DFT results

According to LDA, CdZnO2 in P-4m2 (+3% shear strain between [110] and [001]) has an average nearest-neighbour interatomic distance of 2.010 Å, a shortest center-to-vertex distance in the Zn coordination polyhedron of 1.959 Å and a maximum first-shell bond length around zinc of 1.962 Å.